## isolated slab with 5 metal-atom layers built from bulk ferroelectric Pca21 HfO2 in the (111) orientation, polar axis c, with 1 × (NH2⁻ added on the positive face and H⁺ added on the negative face) per 45 Å² cell
LDA on r2SCAN+rVV10 geometries results
remark: not checked against measurements; sensitive to the arrangement of H
vacuum level at the polarization's positive face minus that at its negative face: 0.09 eV

## isolated slab with 8 metal-atom layers built from bulk ferroelectric Pca21 ZrO2 in the (011) orientation, polar axis c, with 4 H2O taken up on each face per 38 Å² cell
PBEsol on r2SCAN+rVV10 geometries results
remark: not checked against measurements; some molecules are loosely bound and turn easily; sensitive to the arrangement of H
vacuum level at the polarization's positive face minus that at its negative face: -0.68 eV